We ran HSE06 on the As4Se2S3 (010) surface (C2/c) (S-terminated, with Se2S2 beneath, from the bulk band edges) and found that its electron affinity is 4.00 eV.
When the (110) surface of Al2WO6 (P42/mnm) (ending in O (out of 3 O) over 2 O (out of 3 O) and Al4W2O6, from the bulk band edges) is calculated with r2SCAN, the electron affinity is 5.97 eV.